Computed values

Compound, Space group, System, Method, Remark, Highest zone-center phonon frequency [cm-1]
lanthanum platinum silicide (LaPtSi), I4₁md, -, r²SCAN, without LO-TO splitting, 321
In₅P₄As, I-4m2, -, PET-OMAD-S (machine-learned potential), without LO-TO splitting, 324
Mg₄SSe₂Te, P-4m2, -, LDA, without LO-TO splitting, 341
Ca₂BaPSb, P4mm, -, PET-MAD-S 1.6 (machine-learned potential), without LO-TO splitting, 316
Ag4CuAu3P4, I-42m, -, HSE06, without LO-TO splitting, 307
Ti-Mo compound Ti₃Mo₂, R-3m, +1% biaxial strain in the (0001) plane, HSE06, without LO-TO splitting, 262
C₅P₄, R3c, -, HSE06+D3(BJ), without LO-TO splitting, 1603
ZrNiCuAl, F-43m, "+1.5% biaxial strain in the (001) plane, other dimensions held", r²SCAN, without LO-TO splitting, 273
GeSb₂S₄, R-3m, -2% biaxial strain in the (0001) plane, rVV10, without LO-TO splitting, 285
Sr₂CAs₂ClBr, Cm, -, r²SCAN, without LO-TO splitting, 1119
Pt₂TaS₃Se₃, P3m1, "-2.4% uniaxial strain along [1-100], other dimensions held", rVV10, without LO-TO splitting, 320
Pd-In compound Pd₃In, Pm-3m, -, HSE06, without LO-TO splitting, 193